Computed values

## iridium oxide (IrO2) (P4_2/mnm), Ag_O, rich limits from the elemental reference phases or the onset of spontaneous vacancy formation, neglecting secondary compound phases
PBEsol on r²SCAN geometries results
remark: not checked against measurements
solution energy of Ag under Ir-rich conditions, relative to bulk Ag: 5.51 eV
solution energy of Ag under O-rich conditions, relative to bulk Ag: 6.84 eV

## zinc blende AlN with Ca on 12.5% of the cation sites and compensating vacancies on 4.17% of the N sites, stress-free, one quasi-random Al42Ca6N46 cell
HSE06 on r²SCAN+rVV10 geometries results
remark: not checked against measurements
energy referenced to the wurtzite polymorph: 113.0 meV per formula unit

## cubic diamond (carbon), C_i, μ_tot(q = 0) = 0 μB, μ_tot(q = -1) = 1 μB
DD-r²SCAN results
remark: the spin is unsure; may be a broken-symmetry spin state
acceptor ionization energy (0/-1): 4.48 eV
(0/-1) charge transition level below the CBM: 1.11 eV

## a-InGaZnO4 model prepared by cooling at 3 K/ps, O atom (bonded to 3 In and 1 Ga; 2.96 Å from the defect) at an O vacancy holding one H (charge -1; as H on metal; the missing O was bonded to 2 In and 1 Zn; nearest metals In at 1.8 Å, In at 1.9 Å, Zn at 2.2 Å, Ga at 3.3 Å and Zn at 3.5 Å)
DFT-r2SCAN results
remark: not checked against measurements; a learned potential made the glass; it may ionize in a larger cell; metals trap two of the electrons, and in HSE06 such forms are almost never as stable as charge +1; without the cell's charged background, about 0.2 eV higher per unit of positive charge; with the core hole its sign may differ
initial-state chemical shift of the O 1s binding energy from its mean in the defect-free film: 0.20 eV
change in the atom's initial-state O 1s binding energy on introducing the defect: -0.11 eV